Simulation summary

We ran r²SCAN+rVV10 on H2 adsorbed on a full inhibitor layer of acetic acid (bound by AcOH + OH* → C2H3O2* + H2O; 5.6 per nm²) on Cu2O(100) slab with 5.6 bridge-bonded OH per nm² (native Cu oxide model) (A = 1.43 nm² per cell) (remark: the reference surface relaxed to a lower form) and found that its shortest distance from the molecule's H to the surface's O is 2.66 Å and its net Bader charge of the adsorbed molecule is 0.00 e.
We ran harmonic transition-state theory on optB88-vdW//rev-vdW-DF2 on MoO2Br2* → MoO2Br* + Br* on Mo(110) already carrying 6.2 × 10¹⁴ O adatoms/cm² (in-plane cell area 1.12 nm²) (remark: the same calculation in rev-vdW-DF2 missed its lab check on clean surfaces' barriers; the layer rearranges into a higher form than its reference, and a lower one may exist; may be too fast, as any rise to the separated fragments isn't counted) and found that its log10 of the reaction probability per collision from the gas (300 °C, if the layer doesn't block it) is 0.0.
When the aqueous cleavage of the Si-Ge bond of SiH2(GeH3)-GeH3 (a cluster model of SiGe) by HF (3 further explicit waters, etchant at 1 mol/L, associative path) is calculated with ωB97M-V/SMD//B3LYP-D4 (remark: this method missed its lab check), the electronic energy of the reactant complex relative to the separated reactants is -23.3 kJ/mol, the electronic energy of the first transition state relative to the separated reactants (Si-F forms and 2 H transfers) is 27.8 kJ/mol, the electronic energy of the first intermediate relative to the separated reactants (adduct) is 25.6 kJ/mol, the electronic energy of the second transition state relative to the separated reactants (Si-Ge breaks) is 45.9 kJ/mol, the electronic energy of the second intermediate relative to the separated reactants (with the bond broken and a new group on the center) is 44.9 kJ/mol and the electronic energy of the third transition state relative to the separated reactants (H transfer) is 45.9 kJ/mol.
When gaseous TaCl(NMe2) (name: chloro(dimethylamido)tantalum) is calculated with ωB97M-V without VV10//ωB97X-D3(BJ) (remark: not checked against measurements; a ground state's spin is unsure; spin-contaminated), the mean static electronic polarizability is 16.2 Å³.
We ran r²SCAN on HSE06 geometries on As on Si's site next to B on Si's site in alpha-quartz SiO2 in P3221 (charge -1, spin 1/2, about C1 symmetry, nucleus: O with 1 Si at 1.60 Å and 1 As at 1.89 Å, 1.89 Å from the atom with the most spin) (remark: this charge is never the stable one; in a test radical the isotropic part was over 25% off the all-electron value) and found that its isotropic ¹⁷O hyperfine coupling a is -162 MHz and its axial ¹⁷O hyperfine coupling b (A∥ = a + 2b) is -36.9 MHz.
When the aqueous cleavage of the B-O bond of B(OH)2-OB(OH)2 (a cluster model of B2O3) by HF (3 further explicit waters, etchant at 1 mol/L, associative path) is calculated with ωB97M-V/C-PCM//B3LYP-D4 (remark: this method missed its lab check), the Gibbs energy barrier at 25 °C (largest rise from the reactants or any minimum reached first) is 51.4 kJ/mol and the log10 of the Eyring rate per bond in s⁻¹ (25 °C, 1 mol/L of etchant) is 3.8.
When an O atom (bonded to 2 Si at 1.64 Å with an angle of 134°; 3.1 Å from the defect's centre; 0.8 Å into the amorphous SiO2 from the Si/SiO2 interface at the channel's upper face) at interstitial H (charge -1; 2.2 Å into the amorphous SiO2 from the Si/SiO2 interface at the channel's upper face) in a stack of HfO2/SiO2/Si(001) is calculated with HSE06 ΔSCF (remark: atoms' shifts narrowly missed their lab check; one small model of the interface; includes a wider rearrangement of the stack), the core-level O 1s binding-energy shift (relative to the same atom without the defect) is 0.01 eV.
When iron incorporated on the silicon sublattice (Fe_Si) in beta-Si3N4 (charge +1, spin 5/2, about Cs symmetry, nucleus: Fe with 4 N at 1.84 to 2.00 Å, part of the defect and with the most spin) is calculated with PBEsol on HSE06 geometries (remark: a state with opposed spins is lower; not HSE06's ground state; not a gapped ground state in this method), the net spin on the atom (in its Voronoi cell) is 3.084 electrons.
When phenol adsorbed on Ru(0001), with a full layer of H in fcc hollows (non-dissociative adsorption, θ = 0.99 nm⁻²) is calculated with vdW-DF2 (remark: not checked against measurements), the adsorption energy (negative if bound) is -0.52 eV.
We ran r²SCAN on interstitial P in NbSi2 in P6222 (remark: not checked against measurements) and found that its formation energy relative to that of P's most stable site (extreme Nb-rich limit, where a native defect costs no energy) is 4.26 eV, its formation energy relative to that of P's most stable site (extreme Si-rich limit, where a native defect costs no energy) is 1.99 eV and its formation energy relative to that of P's most stable site (chemical potentials midway between their two extremes) is 3.12 eV.
We ran HSE06 on r²SCAN geometries (VASP) on Zn substituting for Ga at the (111) coherent twin boundary in GaAs in F-43m (rotational twin, -1 charge state, energy zero at its bulk site on the lower-energy side of the polar interface) (remark: not checked against measurements; uncertain by about 0.005 eV from the potential step across the fault) and found that its site energy (1.2 Å from the fault's middle towards the anion face, in hexagonal stacking) is 0.002 eV, its site energy (2.0 Å from the fault's middle towards the cation face, in cubic stacking) is 0.013 eV and its site energy (4.5 Å from the fault's middle towards the anion face, in cubic stacking) is 0.000 eV.
When gaseous Ru(acac)2(CO)2 (10 Pa in 100 Pa of N2, acac: acetylacetonate) is calculated with unimolecular rate theory on r²SCAN-D4//PBE0-D3(BJ) (remark: the same calculation in ωB97M-V missed its lab check on main-group rates), the log10 of an upper bound on the total one-step unimolecular decomposition rate in s⁻¹ (100 °C) is -9.7, the log10 of an upper bound on the total one-step unimolecular decomposition rate in s⁻¹ (200 °C) is -3.8, the log10 of an upper bound on the total one-step unimolecular decomposition rate in s⁻¹ (300 °C) is 0.0, the log10 of an upper bound on the total one-step unimolecular decomposition rate in s⁻¹ (400 °C) is 2.7 and the temperature at which an upper bound on the total one-step unimolecular decomposition rate reaches 0.01 s⁻¹ is 245 °C.
We ran RPBE on r²SCAN+rVV10 geometries on single Ti atom on unsupported 1H-phase MoTe2 monolayer with one Mo atom removed (remark: the same calculation in r2SCAN+rVV10 missed its lab check) and found that its binding energy (at its deepest site, against the free atom, positive if bound) is 8.94 eV and its energy relative to an adatom on the pristine sheet (at its deepest site) is -7.50 eV.
When Si-doped polar orthorhombic (Pca2_1) HfO2 with Si on 6.25% of cation sites, the dopants filling adjacent cation planes normal to the polar phase's c axis in turn (no applied stress or strain, modeled with a Hf30Si2O64 cell) is calculated with LDA (remark: not checked against measurements; uncertain, as one strain is very soft), the Hill bulk modulus is 219 GPa and the Hill shear modulus is 100 GPa.
We ran RPBE at r²SCAN's lattice on barium incorporated on the hafnium sublattice neighboring nitrogen incorporated on the oxygen sublattice (Ba_Hf–N_O) in monoclinic HfO2 (charge +2, at a 3-fold site of O, C1 symmetry, local vibrational mode: the 2nd highest of 2, an asymmetric O-N-O stretch) (remark: its lab check passed, but had no case like this) and found that its harmonic wavenumber is 834 cm-1.
We ran ωB97X-D3(BJ) on gas-phase silyl group transfer between SnCl4 and SiHCl3 producing Sn(SiCl3)Cl3 and HCl and found that its activation entropy at 298 K and 1 bar (from separated reactants, singlet path) is -154.2 J/(mol K) and its zero-point contribution to the activation enthalpy (from separated reactants, singlet path) is -9.0 kJ/mol.
We ran r²SCAN-D4//ωB97X-D3(BJ) on dissociative electron ionisation of an isolated SbBr3 molecule into SbBr2⁺, atomic bromine and 2 outgoing electrons (remark: not checked against measurements) and found that its thermochemical threshold energy at 0 K is 10.89 eV.
We ran ωB97M-V//ωB97X-D3(BJ) on gaseous Hf(OiPr)3 (name: triisopropoxohafnium) (remark: not checked against measurements) and found that its vertical ionization energy is 6.01 eV, its adiabatic ionization energy is 5.66 eV, its vertical electron affinity is 0.27 eV, its adiabatic electron affinity is 0.34 eV and its anion vertical detachment energy is 0.40 eV.
When the initial uptake of methylsilane with no inhibitor on clean Si(100)-p(2×2) with buckled dimers vs. amorphous SiO2 with 4.1 OH/nm² (precursor pressure of 10 Pa) is calculated with transition-state theory on optB88-vdW//r²SCAN+rVV10 (no better than guessing on published processes) (remark: r2SCAN+rVV10 missed its lab check on sticking probabilities; first steps on ideal surfaces, not a film's selectivity; one patch of a glass that a learned potential made; the slab has a lower form; this approach missed its lab check on selectivity; uptake on bare Si may be too low), the log10 of the uptake rate on bare Si over that on SiO2 (400 °C) is 8.1 and the log10 of the uptake rate on bare Si over that on SiO2 (500 °C) is 7.0.
We ran r²SCAN+rVV10 on the reaction Si-Si + NH3 → Si-NH2 + H-Si of one molecule with one Si-Si bond in glassy SiO_x at x = 1.5 (Si44O66 structural model) (single site chosen for a low-energy TS: bond length 2.42 Å, Si under attack bound to 2 O and 2 Si, departing Si bound to 2 O and 2 Si with angles of 102°, 111° and 117° to that bond) (remark: not checked against measurements; the glass is a bond-switching model) and found that its energy of the molecule beside the bond before it reacts (relative to the free gas and the empty glass) is -0.27 eV.
When sulfur incorporated on the oxygen sublattice (S_O) in rocksalt MgO (net spin moment: 0 μB for charge +2, 1 μB for charge +1) is calculated with DD-r²SCAN (remark: a lower electronic state was found; one vibration describes it poorly; such barriers missed their lab check, and real ones can be far lower), the Marcus capture barrier (electron capture at charge +2) is 1.50 eV, the classical capture barrier from the configuration-coordinate curves (hole capture at charge +1) is 0.21 eV and the Marcus capture barrier (hole capture at charge +1) is 0.18 eV.
When the O atom (of those within 4 Å) whose 1s level changes most at an O vacancy (charge +2) in melt-quenched amorphous InGaZnO4 (quench rate 270 K/ps) is calculated with LAK on r²SCAN geometries (remark: such values missed their lab check; a learned potential made the glass; some sites aren't minima in HSE06; some sites include a lasting rearrangement of the glass), the size of the quadrupole coupling C_Q of ¹⁷O (mean over 32 sites) is 3.84 MHz, the size of the quadrupole coupling C_Q of ¹⁷O (lowest of 32 sites) is 0.80 MHz, the size of the quadrupole coupling C_Q of ¹⁷O (highest of 32 sites) is 6.80 MHz, the scatter (1σ) of the size of the quadrupole coupling C_Q of ¹⁷O (over 32 sites) is 1.64 MHz, the size of the quadrupole coupling C_Q of ¹⁷O (mean over the 4 sites where it's bonded to 2 In and 1 Ga) is 5.64 MHz and the size of the quadrupole coupling C_Q of ¹⁷O (mean over the 3 sites where it's bonded to 2 In and 2 Zn) is 2.20 MHz.
When the reaction PH3(g) → PH2* + H* (dissociative adsorption) at two neighbouring atoms of a step's edge (bare C and bare C) on otherwise H-covered 4H-SiC(0001) with bilayer steps (2.62 nm² cell) is calculated with RPBE//r²SCAN+rVV10 (remark: not checked against measurements), the adsorption energy before reaction (negative if bound) is -0.79 eV and the reaction energy (from the separated reactants to the product) is -2.77 eV.
We ran scalar-relativistic ωB97M-V on a pair of neutral Zn and Ba atoms in vacuum (ΔE = E_pair − ΣE_atom, lowest electronic state identified) (remark: not checked against measurements) and found that its interaction energy (0.7 Å apart) is 776.3 eV, its interaction energy (0.8 Å apart) is 466.2 eV, its interaction energy (0.9 Å apart) is 282.8 eV, its interaction energy (1 Å apart) is 176.8 eV, its interaction energy (1.1 Å apart) is 114.7 eV and its interaction energy (1.2 Å apart) is 76.70 eV.
When Si* + MoCl5* → SiCl* + MoCl4* on Si-terminated Mo5Si3(110) is calculated with harmonic transition-state theory on optB88-vdW//rev-vdW-DF2 (remark: the same calculation in rev-vdW-DF2 missed its lab check on barriers; a bond is so stretched that an adsorbate may be little more than its pieces; further bonds break past the saddle), the log10 of the backward rate constant in s⁻¹ (300 °C, per site at unit coverages) is -6.6.
When the fcc Cu(111) / 1 atomic plane of bcc Ta(110) / fcc Cu(111) junction (listed from the bottom up, matched at 14:10:14 surface cells, strained by up to 2.1%, each crystal's close-packed rows turned from the last one's by 9° then 9°, the two leads aligned) is calculated with r²SCAN (remark: an idealized interface; a layer is distorted or partly rebuilt; a lower structure may exist), the interlayer spacing (between the lower Cu and the Ta) is 2.28 Å and the shortest Cu-Ta distance (between the lower Cu and the Ta) is 2.60 Å.
When formation of the O⁺ fragment ion from gaseous GaO2⁺ by neutral loss of GaO is calculated with ωB97M-V//ωB97X-D3(BJ) (remark: not checked against measurements; a ground state's spin is unsure), the dissociation energy at 0 K is 6.45 eV.
When a single Cu adatom on Co(0001) under 3% of biaxial compression is calculated with RPBE (remark: the same calculation in r2SCAN+rVV10 missed its lab check on metal adatoms), the adsorption energy from the free atom (negative if bound) is -2.491 eV.
We ran transition-state theory with Eckart tunneling on PBE0-D3(BJ)//ωB97X-D3(BJ) on the gas-phase reaction Mo(MeCp)(CO)(NO) + HOSiH2OSiH2OH → MoH(OSiH2OSiH2OH)(MeCp)(CO)(NO) (second reactant: a molecular model of a pair of neighbouring silanols; surface modeled: silica) (remark: not checked against measurements; a proton relay through the neighboring OH wasn't searched, and can be far lower; overstated, as the saddle lies below the reactants) and found that its log10 of the rate constant in cm³ molecule⁻¹ s⁻¹ (100 °C, high-pressure limit) is -10.4, its log10 of the rate constant in cm³ molecule⁻¹ s⁻¹ (200 °C, high-pressure limit) is -11.8, its log10 of the rate constant in cm³ molecule⁻¹ s⁻¹ (300 °C, high-pressure limit) is -12.7 and its log10 of the rate constant in cm³ molecule⁻¹ s⁻¹ (400 °C, high-pressure limit) is -13.3.
We ran RPBE + transition-state theory with r²SCAN vibrations on the Al surface vacancy on Os2Al3-structured Ru2Al3(110) with mixed Al–Ru termination (ideal bulk termination) (remark: the same calculation in r2SCAN missed its lab check on pure metals' adatoms; its lowest form is Ru vacancy plus Ru on Al's site; this ideal face wouldn't be stable in equilibrium; uses lower magnetic states in which it wasn't relaxed) and found that its log10 of the defect's own diffusion coefficient in cm²/s at 300 °C (across [-110]) is -13.8, its log10 of the surface mass-transport diffusivity δD in cm³/s at 100 °C (across [-110], stoichiometric crystal) is -48.5, its log10 of the surface mass-transport diffusivity δD in cm³/s at 300 °C (across [-110], stoichiometric crystal) is -34.5 and its log10 of the surface mass-transport diffusivity δD in cm³/s at 400 °C (across [-110], stoichiometric crystal) is -30.7.
When HiPr-amd adsorbed on Al/Co-terminated CoAl(110) (HiPr-amd: N,N'-diisopropylacetamidine) is calculated with rev-vdW-DF2 (remark: the program warned about an electronic state), the zero-point energy change on adsorption is 0.03 eV, the net Bader charge on the adsorbate is -0.65 e, the work function change on adsorption (one adsorbate per 1.6 nm²) is -1.12 eV and the highest harmonic wavenumber of the adsorbate is 3255 cm-1.
We ran PBEsol on wurtzite AlN doped with B (8.33% of all cation sites), with the dopants filling adjacent c-planes in sequence (homogeneous ferroelectric switching via the layered hexagonal (h-BN-like) state, Al44B4N48 supercell, zero external stress) (remark: the same calculation in r2SCAN+rVV10 missed its lab check; real films switch at far lower fields) and found that its intrinsic coercive field from the path's steepest slope (forward) is 31.1 MV/cm and its intrinsic coercive field from the path's steepest slope (backward) is 31.1 MV/cm.